Simulation summary

tetragonal Y₂Pt₂Bi (P4/mbm, No. 127) by PET-OMAD-S (machine-learned potential) (remark: without LO-TO splitting) => highest optical phonon frequency at Γ 183 1/cm
Sr2SbBr (I41/amd) by LDA (remark: without LO-TO splitting) => highest optical phonon frequency at Γ 155 1/cm
rhombohedral Ti₂TaMo₂ (R3̄m, No. 166) by MACE-MPA-0 (machine-learned potential) (remark: without LO-TO splitting) => highest optical phonon frequency at Γ 235 1/cm
monoclinic Ca₂In₂Bi₃ (C2/m, No. 12) by PBEsol (remark: without LO-TO splitting) => highest optical phonon frequency at Γ 154 1/cm
tetragonal Sc₅Co₄Ga (P4/mmm, No. 123) by PBEsol (remark: without LO-TO splitting) => highest optical phonon frequency at Γ 316 1/cm
Y6Rh5Cu (Cmmm) by PBEsol (remark: without LO-TO splitting) => highest optical phonon frequency at Γ 208 1/cm
Sc3Au2Cu (P4/mmm) by PBEsol (remark: without LO-TO splitting) => highest optical phonon frequency at Γ 229 1/cm
tetragonal YAu₂Ga₂ (P4/nmm, No. 129) by PET-MAD-S 1.6 (machine-learned potential) (remark: without LO-TO splitting) => highest optical phonon frequency at Γ 237 1/cm